Calculated properties

| crystal | space group | method | log-log slope of magnetic moment versus volume | bulk modulus B [GPa] |
|---|---|---|---|---|
| tetragonal Cs3Re2SF10 | I4/mmm, tetragonal | r2SCAN | 0.54 | 15.9 |
| orthorhombic Sr2Ni2Ir | Immm, orthorhombic | r2SCAN | 12.9 | 54.4 |
| V6WCr2 | P-1 | r2SCAN | 8.28 | 147 |
| Ti3Fe8In | R3m | r2SCAN | 1.12 | 139 |
| monoclinic vanadium(III) sulfate | C2/c, monoclinic | r²SCAN+U | 0.21 | 72.5 |
| tetragonal Ti3WMn2 | P4/mmm, tetragonal | r2SCAN | 1.52 | 105 |
| tetragonal EuCuGa3 | I4mm, tetragonal | r2SCAN | 0.04 | 73.6 |
| trigonal CoCu | P3m1, trigonal | r2SCAN | 0.45 | 184 |